Simulation summary

Sb2Se2Te, sheet by LDA -> electron affinity (EA) 4.86 eV
AgAu (space group P4/mmm), 1 + 1 superlattice by PW91 (remark: doubtful: the k-mesh, or the interpolation on it, may be too coarse) -> average DOS within approximately ±0.4 eV of the Fermi level 0.288 states/eV per atom